At the the study of a defect (r2SCAN+rVV10, against HSE06's band edges) level, Ga on Ge's site in Ge4Se9 (Pca21) shows an energy of formation of the defect with the Fermi energy at the gap centre, in the growth limit that favours it of 0.33 eV.
According to the study of a defect (r2SCAN, against HSE06's band edges, with one trapped carrier's self-interaction removed), Na at an interstitial site in Bi3Ga5O12 (Ia-3d, no. 230) has an energy of formation of the defect with the Fermi energy at the gap centre, in the growth limit that favours it of 2.84 eV and an interstitial E_f at EF = Eg/2 (elemental chemical potential) of 0.96 eV.
According to the study of a defect (r2SCAN, against HSE06's band edges), a substitutional Ag impurity at the Mg site in Bi2MgO5 (Pbca, no. 61) has an energy of formation of the defect with the Fermi energy at the gap centre, in the growth limit that favours it of 0.44 eV.
According to the study of a defect (r2SCAN+rVV10, against HSE06's band edges), interstitial Cl in dehydroxylated pyrophyllite (Al2Si4O11) (P-1) has an energy of formation of the defect with the Fermi energy at the gap centre, in the growth limit that favours it of 0.71 eV and an interstitial E_f at EF = Eg/2 (elemental chemical potential) of -0.49 eV.